Computed values

Cl on O's site in amorphous In-Ga-Zn oxide (In:Ga:Zn = 1:4:1), mean over sites
functional: HISS + transition-state theory with r2SCAN prefactors
remark: a learned potential made the glass; not checked against measurements; a lower hop is often missed; one hop doesn't show how mobile it is
log10 Γ for the lowest-barrier hop of Cl to another site, Γ in s⁻¹, q = +1, 100 °C: -12.8
log10 Γ for the lowest-barrier hop of Cl to another site, Γ in s⁻¹, q = +1, 250 °C: -5.4
log10 Γ for the lowest-barrier hop of Cl to another site, Γ in s⁻¹, q = +1, 400 °C: -1.3

interstitial F in amorphous InGaZnO4 (cooled at 270 K/ps), mean over sites
functional: HSE06 + transition-state theory with r2SCAN prefactors
remark: a learned potential made the glass; not checked against measurements; a lower hop is often missed; one hop doesn't show how mobile it is
log10 Γ for the lowest-barrier hop of F to another site, Γ in s⁻¹, q = -1, 100 °C: 0.1
log10 Γ for the lowest-barrier hop of F to another site, Γ in s⁻¹, q = -1, 250 °C: 3.8
log10 Γ for the lowest-barrier hop of F to another site, Γ in s⁻¹, q = -1, 400 °C: 5.8

O at an interstitial site in amorphous Ga-Zn oxide (Ga:Zn = 1:1 at. ratio), averaged over sites
functional: HSE06 (relaxed in HSE06) + transition-state theory with r2SCAN prefactors
remark: a learned potential made the glass; not checked against measurements; a lower hop is often missed; leaves out hops that are too fast for the theory, which lowers the mean
log10 k_hop for the excess oxide ion by its lowest-barrier hop, k in s⁻¹, q = -2, 100 °C: 0.9
log10 k_hop for the excess oxide ion by its lowest-barrier hop, k in s⁻¹, q = -2, 250 °C: 4.4
log10 k_hop for the excess oxide ion by its lowest-barrier hop, k in s⁻¹, q = -2, 400 °C: 6.3

Cl at an interstitial site in amorphous In-Ga-Zn oxide (In:Ga:Zn = 1:3:2 at. ratio), averaged over sites
functional: HSE06 (relaxed in HSE06) + transition-state theory with r2SCAN prefactors
remark: a learned potential made the glass; not checked against measurements; a lower hop is often missed; one hop doesn't show how mobile it is
log10 Γ for the lowest-barrier hop of Cl to another site, Γ in s⁻¹, q = -1, 100 °C: -5.3
log10 Γ for the lowest-barrier hop of Cl to another site, Γ in s⁻¹, q = -1, 250 °C: -0.1
log10 Γ for the lowest-barrier hop of Cl to another site, Γ in s⁻¹, q = -1, 400 °C: 2.8

V_O defect in amorphous In-Si oxide, In/Si = 14/1, averaged over sites
functional: DD-PBE0 + transition-state theory with r2SCAN prefactors
remark: a learned potential made the glass; not checked against measurements; only 6 of 24 sites gave a value; in r2SCAN it would probably ionise first at most sites; a larger cell would probably lower r2SCAN's barrier at most sites
lg(k/s⁻¹) of lowest-barrier vacancy hopping at 100 °C in charge state 0: -7.1
lg(k/s⁻¹) of lowest-barrier vacancy hopping at 250 °C in charge state 0: -1.2
lg(k/s⁻¹) of lowest-barrier vacancy hopping at 400 °C in charge state 0: 2.1